First-principles data

Compound  Case  Theory  Remark  ΔE relative to the polar Pca2_1 film [meV per formula unit]
monoclinic (P21/c) ZrO2 with Ga on 6.25% of the cation sites and compensating vacancies on 1.56% of the O sites  clamped to the polar phase's (001) plane at -1% biaxial strain, in its own lowest orientation, one quasi-random Zr30Ga2O63 cell  PBEsol  not checked against measurements  -36.0